When a vacuum-separated ZrO2 (001) slab containing 6 cation planes and constructed from the antipolar orthorhombic structure (space group Pbca) (indexed on a 10.1 × 5.3 × 5.1 Å cell, bare, doped with 1 Ge for Zr per 53 Å² cell, dopants in the outermost cation layer) is calculated with PBEsol on r2SCAN+rVV10 geometries (remark: not checked against measurements), the Ge solution energy with rutile GeO2 as reactant and monoclinic ZrO2 as product is -0.203 eV per Ge and the vacuum-level step change ΔΔE_vac (doped minus undoped, dopant side minus opposite side) is 0.28 eV.